Computed values

tetragonal MnK2Cl4Br2 in I4/mmm, +2.4% biaxial strain in the (001) plane / MACE-MPA-0 (machine-learned potential) / mean atomic volume: 29.9 Å^3/atom
hexagonal CuCeGe in P63/mmc / PBEsol (remark: doubtful) / electronic density of states near the Fermi level (within about 0.2 eV): 2.421 states/eV per atom
rhombohedral B2PN in R3m / AM05 (remark: without LO-TO splitting) / maximum zone-center phonon frequency (no LO-TO splitting): 1022 1/cm
tetragonal Ag2SbAlSe4 in I-4 / LDA / enthalpy of formation: -0.26 eV atom⁻¹
cubic ZnSc3C in Pm-3m / HSEsol / electronic density of states near the Fermi level (within about 0.4 eV): 0.678 states/eV per atom / maximum zone-centre vibrational frequency of the computational cell: 517.3 1/cm
defect chalcopyrite magnesium gallium selenide / rev-vdW-DF2 / hole conductivity effective mass (directional harmonic mean): 0.381 m₀
Pd7In in Fm-3m / PET-MAD-S 1.6 (machine-learned potential) / enthalpy of formation: -0.25 eV atom⁻¹
rhombohedral FeFrF6 in R-3 / HISS / CBM effective mass: 2.79 m₀
tetragonal CuNaC2 in P4/mmm / LDA / theoretical Eg^dir: 1.104 eV
hexagonal ZnLaAs in P63/mmc / PBEsol / enthalpy of formation: -0.86 eV atom⁻¹
cubic palladium silicide in Fm-3m / PBEsol+DMFT / largest persistent d-electron local moment in the paramagnet: 0.028 μB / highest instantaneous on-site magnetic moment of the d electrons: 0.757 μB / mass enhancement m*/m: 1.022
cubic SnTi3C in Pm-3m / PBEsol / mean atomic volume: 14.8 Å^3/atom
orthorhombic InGaAsSb in Pmm2 / r²SCAN / bulk modulus B0: 54 GPa
orthorhombic Sr3GeO4 in Amm2 / PBEsol / frequency of the lowest Γ-point optical mode (negative values denote imaginary frequencies): -281.3 1/cm / direction-averaged optical dielectric constant: 4.809 / zero-frequency electronic refractive index (directional average): 2.193
monoclinic ZrHf5Mg3 in Cm / PBEsol / average bond length from Zr to its 12 closest atoms: 3.137 Å / average bond length from Hf to its 12 closest atoms: 3.133 Å
rhombohedral fluorine in R-3m, at 1 GPa / SevenNet-l3i5+D3(BJ) (machine-learned potential) (remark: without LO-TO splitting) / maximum zone-center phonon frequency (no LO-TO splitting): 829 1/cm
monoclinic VAgCuBaS4 in C2 / HSE06 / enthalpy of formation: -1.09 eV atom⁻¹
hexagonal Al2GaLa2Ge in P-6m2 / r²SCAN / theoretical VBM–CBM gap: 0.00 eV
cubic CaSrBa2 in F-43m / rev-vdW-DF2 / mean atomic volume: 52.5 Å^3/atom
tetragonal Sb2CrO2Te3 in I4/mmm, on the lattice of Sb2CrO2Se3 / PBEsol / theoretical VBM–CBM gap: 0.00 eV
tetragonal CuRhHf4 in P4/mmm / PBEsol / mean atomic volume: 18.2 Å^3/atom
monoclinic Y2C3N6 in C2/m / MN12-SX / theoretical Eg^dir: 3.559 eV
rhombohedral Al5In2As7 in R3m / PBEsol / mean atomic volume: 24.3 Å^3/atom
monoclinic Cd2Hg2Se3Te in Pm, -0.75% biaxial strain in the (100) plane / r²SCAN / first-shell Se bond distance (max.): 2.695 Å / strain component in the direction normal to (100): 0.649 %
Ta2SiGe in Amm2 / PET-OMAD-S (machine-learned potential) / frequency of the lowest Γ-point optical mode (negative values denote imaginary frequencies): 89.22 1/cm
monoclinic Zn4Hg2TeSSe4 in C2 / HISS / longitudinal acoustic velocity (polycrystalline average): 3.908 km/s / transverse elastic wave velocity in the polycrystal: 2.017 km/s / Debye characteristic temperature from elastic data: 230.1 K
Zr2InN in R-3m / LDA (remark: without LO-TO splitting) / maximum zone-center phonon frequency (no LO-TO splitting): 543 1/cm
trigonal Pb2AuNi in P-3m1 / PBEsol / electronic density of states near the Fermi level (within about 0.2 eV): 0.567 states/eV per atom / average Fermi velocity: 6.760 10⁵ m/s / VRH shear modulus G: 27.57 GPa / isotropic Young's modulus in the Voigt–Reuss–Hill (VRH) scheme: 74.55 GPa / elastic stiffness constant C11: 109.3 GPa / elastic stiffness constant C12: 60.71 GPa
Sn2OBr2 in C2/m / rVV10 / hole conductivity effective mass (directional harmonic mean): 0.741 m₀
tetragonal AlZn3Ni4 in I4/mmm, on the lattice of Pt4Zn3Al / LDA / electronic density of states near the Fermi level (within about 0.2 eV): 0.461 states/eV per atom
monoclinic TiIn2F6 in C2/m / PBEsol / hole conductivity effective mass (directional harmonic mean): 0.686 m₀ / VRH shear modulus G: 6.99 GPa / isotropic Young's modulus in the Voigt–Reuss–Hill (VRH) scheme: 18.25 GPa / longitudinal acoustic velocity (polycrystalline average): 2.453 km/s / transverse elastic wave velocity in the polycrystal: 1.296 km/s / Debye characteristic temperature from elastic data: 166.6 K
La2AuAg3 in Pmm2, at 4 GPa / r2SCAN+SOC / electronic density of states near the Fermi level (within about 0.2 eV): 0.771 states/eV per atom